According to r2SCAN+rVV10, rhombohedral H1 In1 K1 Sb1 (R3m) has a distance to the next valence band of 0.00 eV.